Simulation summary

[DFT (r2SCAN)] Co2ZrAl (space group Fm-3m), V_{Co}⁰ defect, in the cobalt-rich limit: formation energy before geometry optimization = 1.33 eV, net magnetic moment change Δμ = 1.9 μ_B
[r2SCAN+rVV10] GaAlSb2 (space group I-42d), V_{Sb}⁰ defect, in the antimony-rich limit: formation energy before geometry optimization = 4.19 eV
[r2SCAN+rVV10] Rb2AgTaS4 (space group Fddd), V_{Rb}⁰ defect, in the rubidium-rich limit: formation energy before geometry optimization = 4.23 eV
[DFT (r2SCAN)] FeNi3 (space group Pmmn), V_{Ni}⁰ defect, 2b site (0.25, 0.75, 0.17), under Ni-rich conditions: formation energy before geometry optimization = 1.61 eV, net magnetic moment change Δμ = -1 μ_B